Crystal	Symmetry	Method	Result	experimental value
Cl6Cs2LiLu	Fm-3m, cubic	r2SCAN0	theoretical least direct gap 7.83 eV; density 3.90 g/cm³; energy above competing phases -18 meV/atom	-
Ba3Hf2O9Zr	P-3m1, trigonal	DFT-HSE06	theoretical least direct gap 5.21 eV; theoretical band gap with spin-orbit coupling 4.95 eV; density 7.61 g/cm³; energy above competing phases 0 meV/atom	-
Li8MnO6	R-3, rhombohedral	DFT-r2SCAN	theoretical least direct gap 2.86 eV	-
Cu2CdGeS4	I-42m	HSEsol	theoretical least direct gap 1.69 eV; density 4.72 g/cm³; energy above competing phases -19 meV/atom	Cu2CdGeS4 (orthorhombic, Pmn21): band gap = 2.05 eV, density = 4.6 g/cm³ (calculated from X-ray cell)
AgBiW2O8	I-4	DFT-HSE06	theoretical least direct gap 4.13 eV; theoretical band gap with spin-orbit coupling 3.33 eV; density 8.22 g/cm³; energy above competing phases 22 meV/atom	-
NiO6RhSr2	R-3, rhombohedral	r2SCAN+U	theoretical least direct gap 0.64 eV	-
AgP2SbSe6	P-31c, trigonal	DFT-HSE06	theoretical least direct gap 1.74 eV	-
Ba3Li4N6Si2	C2/m, monoclinic	DFT-HSE06	theoretical least direct gap 2.71 eV	-
GaGeI5	P-1, triclinic	DFT-HSE06	theoretical least direct gap 2.60 eV	-
AsCd2P3	Pc, monoclinic	DFT-HSE06	theoretical least direct gap 2.22 eV	-
FrCaI3	Cmcm	DFT-HSE06	theoretical least direct gap 4.60 eV	-
Cr10O16Sr3	P2_1/m, monoclinic	r2SCAN+U	theoretical least direct gap 1.51 eV	-